| crystal | symmetry | theory | D_calc [g/cm3] | average nearest-neighbor distance [Å] | cell length a [Å] | unit-cell parameter c [Å] | mean distance d_avg of the 6 nearest atoms from the H site [Å] |
|---|---|---|---|---|---|---|---|
| trigonal Ag2H | P-3m1 | DFT (PBEsol) | 9.969 | 2.116 | 2.921 | 4.887 | 2.116 |